First-principles data

Calculations on Sb substituting for As (site 2 of 5) in BeAs2 (space group C2/c) (1 in 16) with HSE06 (remark: doubtful: it includes the strain energy of another functional's geometry) yield a substitutional energy of 0.52 eV.